Crystal & System & Theory & Remark & Result \\
\hline
adsorbed CHF$_3$ on amorphous Al$_2$O$_3$ at an OH coverage of 7.2 groups per nm² & associative (non-dissociative) adsorption at 0.90 nm⁻² & HSE06-D3//r2SCAN+rVV10 & not checked against measurements; one small patch, and a learned potential made the glass; the surface is metastable, as it has a lower form & ΔE$_{ads}$ (negative means binding) -0.40 eV \\
Bi(OtBu)3 adsorbed on α-cristobalite SiO2(101) with 4.9 single silanols per nm² & coverage 0.61 per nm², intact & ωB97M-V//r2SCAN+rVV10 & the same calculation in r2SCAN+rVV10 missed its lab check & ΔE$_{ads}$ (negative means binding) -1.70 eV \\
HCOOH adsorbed on the clean m-WO$_3$(001) surface & associative (non-dissociative) adsorption at 0.92 nm⁻² & HSE06-D3//r2SCAN+rVV10 & - & ΔE$_{ads}$ (negative means binding) -1.04 eV \\
EtOH adsorbed on chlorinated monoclinic HfO2(-111), with 2.3 terminal Cl and 6.9 bridging Cl per nm² & associative (non-dissociative) adsorption at 0.76 nm⁻² & RPBE-D3//r2SCAN+rVV10 & not checked against measurements & ΔE$_{ads}$ (negative means binding) -0.35 eV \\
Ti(OiPr)4 adsorbed on fluorinated wurtzite ZnO(10-10), with 11.9 F per nm² & coverage 0.50 per nm², intact & RPBE-D3//r2SCAN+rVV10 & not checked against measurements; the surface is metastable, as it has a lower form; a bond of the surface opens & ΔE$_{ads}$ (negative means binding) -1.79 eV \\
F adatom on clean Cu(100) & 0.99/nm² coverage & r2SCAN+rVV10 & this method missed its lab check & ΔE$_{ads}$ (negative means binding) -4.21 eV; binding energy relative to ½ F$_2$ (negative = more stable than ½ F$_2$) -3.34 eV \\
SF6 adsorbed on W(110), with half a layer of O in threefold hollows (2×1) & coverage 0.88 per nm², intact & rev-vdW-DF2 & not checked against measurements; at best metastable, as a reacted form is lower in r2SCAN+rVV10 & ΔE$_{ads}$ (negative means binding) -0.22 eV \\
aniline adsorbed on Si(100)-(2×1), with one H on each dimer atom & associative (non-dissociative) adsorption at 0.85 nm⁻² & HSE06-D3//r2SCAN+rVV10 & not checked against measurements & ΔE$_{ads}$ (negative means binding) -0.45 eV \\
AlCl3 adsorbed on β-Si3N4(10-10) with 4.5 NH2 and 4.5 NH per nm² & coverage 0.76 per nm², intact & ωB97M-V//r2SCAN+rVV10 & not checked against measurements; counts from the monomer, though the vapour can be largely dimers & ΔE$_{ads}$ (negative means binding) -2.75 eV \\
SiH$_2$ on TiN(111) with surface NH groups at full coverage in the next nitrogen lattice positions & associative (non-dissociative) adsorption at 1.08 nm⁻² & vdW-DF2 & not checked against measurements; an idealized termination & ΔE$_{ads}$ (negative means binding) -2.08 eV \\
Mo((CH3)3CN)2(N(CH3)2)2 adsorbed on Si-terminated hexagonal MoSi2(10-11) & - & rev-vdW-DF2 & this method missed its lab check; some starts fell apart, so it may be short-lived & binding energy to the surface (negative if bound) -2.34 eV; formation energy taking Mo(s), CH$_4$(g), NH$_3$(g) and H$_2$(g) as the reference states 8.18 eV \\
N$_2$ on the fully Si–OH terminated 4H-SiC(0001) surface & associative (non-dissociative) adsorption at 1.02 nm⁻² & RPBE-D3//r2SCAN+rVV10 & not checked against measurements; an idealized termination & ΔE$_{ads}$ (negative means binding) -0.11 eV \\